First-principles data

r2SCAN on r2SCAN+rVV10 geometries predicts that a surface Ru atom (bonded to 9 Ru, and to Cl of the adsorbate; 1.2 Å below the adsorbate-free surface's top heavy atom) beside intact adsorbed SiMeCl3 on Ru(0001) with a quarter monolayer of atomic oxygen adsorbed at hcp hollows in a (2×2) arrangement (coverage 0.99 per nm²) (remark: at best metastable, as a reacted form is lower) has a ground-state Bader charge of Ru of 0.06 e and a Q_Bader of Ru (final state, incl. core-hole charge) of -0.23 e. r2SCAN on r2SCAN+rVV10 geometries gives a Ru atom (in O2Ru; bonded to 2 O, and to 3 Si of the surface) of reacted RuO4 (split into ORu (on Si) and 3 × O (on Si)) on Si(100)-(2×1), with one NH2 and one H on each dimer, and every NH2 on the same side of the row (coverage 0.85 per nm²) (remark: other products may be lower; less sure, as electrons probably drifted into a level that the hole pulls down) a Q_Bader of Ru (final state, incl. core-hole charge) of -0.34 e and a Bader electrons gained by the adsorbate upon core-hole creation (overestimates the charge transfer) of 1.03.